clean (110) surface of molybdenum, surface Mo atom (bonded to 10 Mo, and to Cl of the adsorbate; 0.1 Å above the adsorbate-free surface's top heavy atom; one of 2 alike) beside intact adsorbed Si(nPr)Cl3, coverage = 0.89/nm2 by PBEsol ΔSCF on r2SCAN+rVV10 geometries (remark: its lab check passed, but had no case like this; at best metastable, as a reacted form is lower) => Mo 3d5/2 core-level binding energy (CLBE, Fermi-level reference, aligned to one measured peak) 227.73 eV, Mo 3d5/2 core-level shift with respect to the substrate line -0.16 eV
ion-pair process e⁻ + Ir(C2H4)(CO) → [Ir(CO)]⁻ + [C2H4]⁺ + e⁻ (gas phase) by PBE0-D3(BJ)//ωB97X-D3(BJ) (remark: not checked against measurements; includes a large, rough spin-orbit shift) => thermochemical threshold E_th(0 K) 10.78 eV
an isolated pair of neutral Ar and Se atoms, lowest electronic state found, classical scattering by the repulsive part of the potential, Ar striking Se at rest, by laboratory energy by scalar-relativistic r2SCAN (remark: not checked against measurements) => nuclear stopping power per unit atomic number density at 151 eV 263 eV Å², nuclear stopping power per unit atomic number density at 452 eV 464 eV Å², nuclear stopping power per unit atomic number density at 1506 eV 748 eV Å², nuclear stopping power per unit atomic number density at 4518 eV 1090 eV Å²
CF3COOH adsorbed on the α-quartz SiO2 (0001) surface (9.7 geminal silanols nm⁻²), molecular adsorption, coverage 0.70 nm⁻² by r2SCAN+rVV10 => adsorbate net charge from Bader analysis -0.02 e, shift in the local vacuum level above the surface upon adsorption 0.09 eV
amorphous Si3N4 surface with 4.3 NH2 nm⁻² and 4.3 NH nm⁻², Mo(CO)6 adsorbed on a full inhibitor layer of 2,2,6,6-tetramethyl-3,5-heptanedione (enol) (bound by Hthd + NH2* → C11H19O2* + NH3; 1.7 per nm²), lateral cell area: 1.16 nm² by transition-state theory on optB88-vdW//r2SCAN+rVV10 (remark: not checked against measurements; one patch of a glass that a learned potential made; the slab has a lower form; with estimated vibrations) => log10 k_des (k_des in s⁻¹) for desorption of the intact molecule at 150 °C 10.7, log10 k_des (k_des in s⁻¹) for desorption of the intact molecule at 250 °C 11.8, log10 k_des (k_des in s⁻¹) for desorption of the intact molecule at 350 °C 12.5
the gas-phase dissociative ionization e⁻ + IrFCl → IrF + Cl⁺ + 2 e⁻ by CCSD(T)//ωB97X-D3(BJ) (remark: not checked against measurements; includes a large, rough spin-orbit shift) => thermochemical threshold E_th(0 K) 17.02 eV
InGaZnO4 (amorphous, low density, 5.53 g/cm³), O atom (bonded to 2 In and 2 Zn at 1.96 to 2.30 Å), sample 7, generated by quenching, no defect introduced by HSE06 on r2SCAN geometries (remark: such values missed their lab check; a learned potential made the glass) => ¹⁷O quadrupolar coupling constant C_Q -2.39 MHz
h-BN-like Al0.67Sc0.33N with 8.33% Ga substitution on the cation sublattice, layers constrained to be planar, +3% biaxial strain relative to the wurtzite phase's (0001) plane, one Al28Sc16Ga4N48 SQS cell by r2SCAN+rVV10 (remark: not checked against measurements) => lattice constant a 3.364 Å, unit-cell parameter c 4.390 Å
HfSiO4 (space group I41/amd), vacancy of Hf, charge -3, spin 1/2, about Cs symmetry, nucleus: O with 1 Si at 1.69 Å and 1 Hf at 2.35 Å, with the most spin by r2SCAN on HSE06 geometries (remark: this charge is never the stable one) => ¹⁷O quadrupole coupling constant -12.8 MHz, spin-up minus spin-down electron count in the atom's Voronoi cell 0.781 electrons
a-InGaZnO (In:Ga:Zn = 2:1:2), Ga atom (bonded to 4 O at 1.79 to 1.91 Å), sample 3, generated by quenching, no defect introduced by r2SCAN with semicore states (remark: such values missed their lab check; a learned potential made the glass) => nuclear quadrupole coupling constant C_Q of ⁷¹Ga -27.4 MHz
H2 adsorbed on Ru(0001) precovered with 1.9 dmpd per nm², 1.59 nm² cell, dmpd: 2,4-dimethylpentadienyl by rev-vdW-DF2 (remark: an adsorbed state may be short-lived) => q_ads (Bader) -0.10 e, ΔWF on adsorption 0.02 eV, maximum harmonic vibrational wavenumber of the adsorbate 2046 cm-1
Au grown pseudomorphically on W(110) by rev-vdW-DF2 (remark: the same calculation in r2SCAN+rVV10 missed its lab check on wetting) => energy per atom to add ML 1, referenced to strain-free bulk metal (negative if wetting) -0.61 eV, film growth energy per atom for monolayer 2, referenced to the relaxed bulk metal -0.07 eV, film growth energy per atom for monolayer 3, referenced to the relaxed bulk metal 0.04 eV, first-monolayer wetting energy per unit area relative to the bulk metal (negative = wetting) -1.37 J/m², first-layer binding energy per atom with respect to isolated gas-phase atoms (positive if bound) 3.98 eV, ΔE_bury per atom (first ML beneath one substrate layer) 1.63 eV
amorphous gallium zinc oxide with an atomic Ga:Zn ratio of 1:1, Ga atom (neighbours O at 1.84, 1.84, 1.85 and 1.87 Å; nearest metal Ga at 3.18 Å; 3.1 Å from the defect) at interstitial H (charge 0; as H on metal; nearest metals Zn at 1.7 Å, Zn at 2.0 Å, Ga at 3.0 Å, Ga at 3.1 Å and Ga at 3.1 Å) by HSE06 on r2SCAN geometries (remark: a learned potential made the glass; this form is never the stable one in HSE06) => s-orbital spin population in the atom's PAW sphere -0.001 electrons, p component of the local spin magnetization in the PAW sphere 0.000 electrons, on-site d spin population (PAW sphere) 0.000 electrons
V_O containing one H in amorphous In_4Ga_1Zn_1O_x, q = +1, d(H–In) = 1.80 Å, 2.36 Å, d_min(H···O) = 2.52 Å by r2SCAN (remark: a learned potential made the glass; this method's wavenumbers just missed their lab check) => highest harmonic wavenumber of H 1497 cm-1, Bader atomic charge of H -0.45 e
dissociative (e,2e) reaction of gas-phase MoH yielding Mo⁺ and atomic H by B2GP-PLYP-D3(BJ)//ωB97X-D3(BJ) (remark: not checked against measurements) => thermochemical threshold E_th(0 K) 9.29 eV
gas-phase electron-impact dissociative ionization CuI2 + e⁻ → I⁺ + CuI + 2e⁻ by r2SCAN-D4//ωB97X-D3(BJ) (remark: not checked against measurements; the double hybrid and the other functionals disagree) => thermochemical threshold E_th(0 K) 12.74 eV
F-terminated Si(100)-(2×1), one F per dimer atom, etch step (*Si)2(*SiF)GeF → the surface without it + GeF2(g) (GeF2 leaving, with its neighbour's F; Ge in place of the reacting Si atom), lateral cell area of 1.18 nm² by rev-vdW-DF2//r2SCAN+rVV10 (remark: r2SCAN+rVV10 missed its lab check on barriers; a higher saddle may lie on the way; for the first to leave a perfect terrace; the saddle covers only part of the step; the saddle may be that of another motion) => E_a 3.64 eV, reverse activation energy from an intermediate 0.31 eV, overall activation barrier including product desorption (maximum energy increase from any state to a subsequent one) 4.06 eV
Σ17 (223)[1-10] symmetric tilt grain boundary in CsCl-type RhAl by r2SCAN + Landauer transport (remark: this method missed its lab check on pure metals' clean boundaries) => area-specific resistance 3.09 fΩ m², R̄ 56.7 %, Landauer conductance per unit area 0.1831 ×10¹⁵ S/m²
a-Al2SiO5, reaction Al-O + HF → Al-F + H-O of one molecule with one Al-O bond, at one 1.8 Å bond picked as typical, with the attacked Al bonded to 4 O, and the leaving O to 1 Si and 2 Al at angles of 92° and 138° to the bond, with the molecule beside it, before it reacts by r2SCAN+rVV10 (remark: a learned potential made the glass; other bonds change too) => leaving-group distance d(Al–O_lg) at the attacked Al 1.83 Å, Al···F separation of the attacked centre and the guest molecule's F 2.33 Å, r(F_mol···H_transferred) 1.03 Å, O···H distance (leaving atom to transferred atom) 2.43 Å
isolated neutral P–In diatomic system, lowest state identified, spin-unrestricted SCF by scalar-relativistic r2SCAN => ⟨S²⟩ at 0.25 Å 0.00, ⟨S²⟩ at 0.3 Å 2.01, ⟨S²⟩ at 0.35 Å 2.01, ⟨S²⟩ at 0.4 Å 2.02, ⟨S²⟩ at 0.45 Å 0.00, ⟨S²⟩ at 0.5 Å 0.00
MoSi2(112) surface reaction HCN* → CH* + N* (tetragonal structure, Si-terminated slab, 16.9 at./nm² of preadsorbed Si), simulation cell of 1.24 nm² in the surface plane by harmonic transition-state theory on RPBE//rev-vdW-DF2 (remark: the layer has a lower arrangement that the search missed; the barrier may be too high, as the path starts above the reactants' lowest state; the surface itself rearranges; counts from the reactant's rearranged layer; the top may be too high, as its layer is in a higher form than the reactant's) => log10 of the reaction probability per gas-surface collision at 300 °C -4.8
a 6-atom Co cluster on monolayer WSe2, unreacted with the surface by HSE06+D3(BJ)//r2SCAN+rVV10 (remark: the same calculation in r2SCAN+rVV10 missed its lab check; rests on an intact structure that is metastable against reacting with the surface; the program warned about an electronic state) => energy of the heaped or upright form less the flat-lying form 0.81 eV
gas-phase bond cleavage in CFCl2I⁻ yielding CFClI + Cl⁻ by ωB97M-V//ωB97X-D3(BJ) (remark: not checked against measurements) => 0 K dissociation energy 1.18 eV
amorphous indium zinc oxide with an atomic In:Zn ratio of 1:1, O atom (bonded to 2 In and 2 Zn; 3.82 Å from the defect) at an O vacancy holding one H (charge +1; as H on metal; the missing O was bonded to 1 In and 3 Zn; nearest metals Zn at 1.7 Å, In at 2.2 Å, Zn at 2.4 Å, Zn at 2.5 Å and In at 3.3 Å) by r2SCAN (remark: such values missed their lab check; a learned potential made the glass) => ¹⁷O quadrupolar coupling constant C_Q 3.45 MHz, quadrupole asymmetry parameter η 0.82
amorphous Al2O3 with 7.2 OH per nm², reaction SiHCl3 → SiHCl2* + Cl*, 1.11 nm² cell, gas at 10 Pa by transition-state theory on ωB97M-V//r2SCAN+rVV10 (remark: r2SCAN+rVV10 missed its lab check on sticking probabilities; includes a surface proton's move; one patch of a glass that a learned potential made; other bonds change too; the slab has a lower form; with estimated vibrations) => log10 k_fwd (k_fwd in s⁻¹, adsorbed reactant) at 250 °C 12.1
amorphous In-Ga-Zn oxide (In:Ga:Zn = 2:1:3), Ga atom (neighbours O at 1.84, 1.86 and 1.86 Å; nearest metal Zn at 3.02 Å; 1.82 Å from the defect) with the most spin in its sphere at an O vacancy (charge +1; the missing O was bonded to 1 In, 1 Ga and 2 Zn; nearest metals Ga at 1.8 Å, Zn at 2.2 Å, Zn at 2.3 Å, In at 2.5 Å and Zn at 3.5 Å) by LAK on r2SCAN geometries (remark: not checked against measurements; a learned potential made the glass; the isotropic part lacks core polarization; this form is never the stable one in HSE06) => ⁶⁹Ga Fermi-contact hyperfine constant 1477 MHz, ⁶⁹Ga principal HFCC (smallest in magnitude) 1409 MHz, ⁶⁹Ga hyperfine principal value (intermediate in magnitude) 1412 MHz, ⁶⁹Ga HFC tensor principal value of greatest magnitude 1609 MHz
the gas-phase dissociative electron attachment e⁻ + AlH3(NHMe2) → AlH3⁻ + HNMe2 by CCSD(T)//ωB97X-D3(BJ) (remark: not checked against measurements) => thermochemical threshold E_th(0 K) 1.02 eV
amorphous HfO2 with 6.7 OH/nm², reaction [C4H9S]* + HfI4 → I* + [C4H9S]HfI3 at a full inhibitor layer of butanethiol (bound by BuSH + OH* → C4H9S* + H2O; 3.3 per nm²), less one molecule per cell,, lateral cell area: 1.19 nm² by optB88-vdW//r2SCAN+rVV10 (remark: not checked against measurements; from a constrained structure, not a true saddle; one patch of a glass that a learned potential made) => energy of the transition state with respect to the separated reactants -1.42 eV, activation energy from the adsorbed state 0.17 eV
isolated neutral Ti–Nb diatomic system, pair potential normalized to the Coulomb repulsion of the bare nuclei, lowest electronic state obtained by scalar-relativistic r2SCAN (remark: not checked against measurements) => Coulomb screening function at an internuclear distance of 0.6 Å 0.0406, Coulomb screening function at an internuclear distance of 0.7 Å 0.0281, Coulomb screening function at an internuclear distance of 0.8 Å 0.0187
one Mo atom on a suspended 1H-MoS2 monolayer having a single upper-face S vacancy, with 4% biaxial tensile strain by r2SCAN+rVV10 (remark: this method missed its lab check) => E_bind at the most favourable binding site, free-atom reference, positive when bound 4.25 eV, relative energy of the deepest site (zero: Mo atom in its bulk) 1.74 eV, most favorable site energy, adatom on the perfect sheet as reference -2.57 eV
the reaction Ti(N(CH3)2)4* → Ti(CH3NCH2)(N(CH3)2)3* + H* on Si-terminated C54-TiSi2(111) precovered with 17.6 Ti per nm², 1.82 nm² cell by rev-vdW-DF2 (remark: this method missed its lab check on clean surfaces' barriers; the barrier may be too high, as the path starts above the reactants' lowest state; the program warned about an electronic state; the clean surface was searched harder than the layer; it binds differently on the clean surface) => transition-state energy relative to that on the clean surface, both referenced to the gas phase -2.24 eV
the gas-phase dissociative ionization e⁻ + GaClI → GaI + Cl⁺ + 2 e⁻ by r2SCAN-D4//ωB97X-D3(BJ) (remark: not checked against measurements) => thermochemical threshold E_th(0 K) 15.44 eV